Calculations on Be2H2O in I-4m2 with DFT-r2SCAN yield an average volume per atom of 8 A^3/atom.